Computed values

We ran LDA on r2SCAN+rVV10 geometries on a short-circuited Mo(110)/wurtzite Al0.67Sc0.33N(0001)/Mo(110) capacitor (8 cation planes thick, ordered alloy with zigzag chains of the rarer cation, bcc Mo strained to fit the film, single domain, with 1/3 F added for each outermost cation at its top interface, polarized toward the top interface) (remark: not checked against measurements; includes any change in the interface's reconstruction) and found that its energy change from the stoichiometric interface (relative to F2 at 0 K, uncorrected) is -3.91 eV per F added. We ran RPBE on r2SCAN+rVV10 geometries on a short-circuited Ru(0001)/HfO2(111)/Ru(0001) capacitor with a polar Pca2_1 film (6 cation planes thick, hcp Ru strained to fit the film, abrupt single-domain model, polarization counted from cubic fluorite, with 1/2 F added for each outermost cation at its top interface, polarized toward the top interface) (remark: not checked against measurements; includes any change in the interface's reconstruction) and found that its energy change from the stoichiometric interface (relative to F2 at 0 K, uncorrected) is -3.19 eV per F added. We ran LDA on r2SCAN+rVV10 geometries on a Pca2_1 Hf0.5Zr0.5O2(111) ferroelectric capacitor with Rh(111) electrodes under short-circuit boundary conditions (6 cation planes thick, ordered alloy, fcc Rh strained to fit the film, abrupt single-domain model, polarization counted from cubic fluorite, with 1/2 F added for each outermost cation at its top interface, polarized toward the top interface) (remark: not checked against measurements; the film became distorted at an interface; includes any change in the interface's reconstruction) and found that its energy change from the stoichiometric interface (relative to F2 at 0 K, uncorrected) is -3.36 eV per F added. When a short-circuited CoSi2(001)/Hf0.5Zr0.5O2(001)/CoSi2(001) capacitor with a ferroelectric Pca2_1 film and Si-terminated electrodes (8 cation planes thick, ordered alloy, fluorite-type CoSi2 strained to fit the film, abrupt single-domain model, polarization counted from cubic fluorite, with 1/2 F added for each outermost cation at its top interface, polarized toward the top interface) is calculated with PBEsol with a finer k-mesh on r2SCAN+rVV10 geometries (remark: not checked against measurements; the electrode is strained by up to 5.1%; includes any change in the interface's reconstruction), the energy change from the stoichiometric interface (relative to F2 at 0 K, uncorrected) is -3.23 eV per F added.